DFT results

oxidation of the Ge–Sn bond in the GeSn cluster model Ge(OH)$_{3}$-SnH$_{3}$ by H$_{2}$O$_{2}$ in aqueous solution, 3 further explicit waters, etchant at 1 mol/L, multistep oxidation
functional: r2SCAN-D4/SMD//B3LYP-D4
remark: this method missed its lab check
ΔG‡(25 °C, largest rise from reactants or any earlier minimum): 68.1 kJ mol⁻¹
log10 of the per-bond transition state theory rate in s⁻¹ at 25 °C in 1 M etchant: 0.9

the aqueous cleavage of the Si-N bond of Si(OH)3-NH2 (a cluster model of silicon nitride) by HCl, 3 further explicit waters, etchant at 1 mol/L, its parts already together, an alternative to the lowest path found, direct path with no adduct
functional: LC-ωPBE-D3(BJ)/SMD//B3LYP-D4
remark: this method missed its lab check; ωB97M-V's Si-N barriers are far below those from measured etch rates
ΔG‡(25 °C, largest rise from reactants or any earlier minimum): 54.2 kJ mol⁻¹